wurtzite aluminum nitride [P6_3mc, No. 186], N monovacancy, net spin 0 μB at charge -1 and 1 μB at charge -2 | HISS (remark: the spin is unsure; a lower electronic state was found; such values missed their lab check) | PL FWHM (0 K, hole capture, initial charge -2) 0.48 eV
silicon-I, Nb interstitial defect, net spin 3 μB at charge +2 and 2 μB at charge +1 | DFT-HSE06 (remark: such values missed their lab check) | full width at half maximum of the emission band at 0 K for electron capture at charge +2 0.11 eV
4H-silicon carbide [P6_3mc, No. 186], Be incorporated on the C sublattice, on the quasi-cubic site of C, net spin 2 μB at charge 0 and 1 μB at charge -1 | HISS (remark: the same atoms are lower as another defect; the spin is unsure; such values missed their lab check) | full width at half maximum of the emission band at 0 K for electron capture at charge 0 0.42 eV | PL FWHM (0 K, hole capture, initial charge -1) 0.42 eV
quartz (silica) [P3_221, No. 154], Fe interstitial defect, net spin 3 μB at charge -1 and 2 μB at charge -2, in a metastable form at charge -1 | DFT-r2SCAN (remark: such values missed their lab check) | PL FWHM (0 K, hole capture, initial charge -2) 0.55 eV
monoclinic hafnium oxide, Mn incorporated on the Hf sublattice, net spin 4 μB at charge -1 and 5 μB at charge -2 | HISS (remark: such values missed their lab check) | full width at half maximum of the emission band at 0 K for electron capture at charge -1 0.70 eV
wurtzite gallium nitride, K incorporated on the Ga sublattice, net spin 1 μB at charge -1 and 0 μB at charge -2 | HISS (remark: such values missed their lab check) | full width at half maximum of the emission band at 0 K for electron capture at charge -1 0.44 eV | PL FWHM (0 K, hole capture, initial charge -2) 0.42 eV
zinc-blende GaP [F-43m], O on P's site, net spin 0 μB at charge +1 and 1 μB at charge 0 | DFT-r2SCAN (remark: this level is far from its measurements; such values missed their lab check) | full width at half maximum of the emission band at 0 K for electron capture at charge +1 0.13 eV | PL FWHM (0 K, hole capture, initial charge 0) 0.20 eV
diamond-cubic Ge [Fd-3m], C on Ge's site next to a vacancy of Ge, net spin 0 μB at charge 0 and 1 μB at charge -1 | HISS (remark: the spin is unsure; may be a broken-symmetry spin state; such values missed their lab check) | PL FWHM (0 K, hole capture, initial charge -1) 0.10 eV
zincblende Si0.5Ge0.5, Pd incorporated on the Si sublattice, an ordered alloy, net spin 1 μB at charge -1 and 0 μB at charge -2 | HISS (remark: the spin is unsure; such values missed their lab check) | PL FWHM (0 K, hole capture, initial charge -2) 0.12 eV
Si2N2O [Cmc21], Zn on Si's site, net spin 2 μB at charge 0 and 1 μB at charge -1, in a metastable form at charge -1 | HISS (remark: such values missed their lab check) | full width at half maximum of the emission band at 0 K for electron capture at charge 0 0.67 eV
HfZrO4 [Pc], Cu on Hf's site, net spin 3 μB at charge +2 and 4 μB at charge +1, in a metastable form at charge +1 | DD-r2SCAN (remark: the same atoms are lower as another defect; one charge is never the lowest (negative U); such values missed their lab check) | full width at half maximum of the emission band at 0 K for electron capture at charge +2 0.53 eV
α-alumina [R-3c, No. 167], Rh interstitial defect, net spin 1 μB at charge +2 and 2 μB at charge +1 | HISS (remark: such values missed their lab check) | full width at half maximum of the emission band at 0 K for electron capture at charge +2 0.91 eV
β-Ga2O3 [C2/m], C on O's site, on the O site with 3 Ga neighbours at a mean 1.87 Å, net spin 0 μB at charge 0 and 1 μB at charge -1 | DD-r2SCAN (remark: one vibration describes it poorly; the host also self-traps holes; such values missed their lab check) | PL FWHM (0 K, hole capture, initial charge -1) 0.42 eV
monoclinic ZrO2 [P21/c], interstitial H, net spin 1 μB at charge 0 and 0 μB at charge -1, in a metastable form at charge 0 | DFT-HSE06 (remark: one charge is never the lowest (negative U); the host also self-traps holes; such values missed their lab check) | PL FWHM (0 K, hole capture, initial charge -1) 0.58 eV
C [Fd-3m], F on C's site, net spin 1 μB at charge 0 and 2 μB at charge -1 | DFT-r2SCAN (remark: may be a broken-symmetry spin state; such values missed their lab check) | full width at half maximum of the emission band at 0 K for electron capture at charge 0 0.15 eV | PL FWHM (0 K, hole capture, initial charge -1) 0.16 eV
β-silicon nitride, N on the Si site, net spin 1 μB at charge 0 and 0 μB at charge -1, in a metastable form at charge 0 | DFT-HSE06 (remark: such values missed their lab check) | full width at half maximum of the emission band at 0 K for electron capture at charge 0 0.67 eV | PL FWHM (0 K, hole capture, initial charge -1) 0.59 eV
zincblende gallium arsenide [F-43m, No. 216], Pt incorporated on the Ga sublattice, net spin 1 μB at charge 0 and 0 μB at charge -1 | DFT-HSE06 (remark: the spin is unsure; a lower electronic state was found; such values missed their lab check) | full width at half maximum of the emission band at 0 K for electron capture at charge 0 0.09 eV | PL FWHM (0 K, hole capture, initial charge -1) 0.11 eV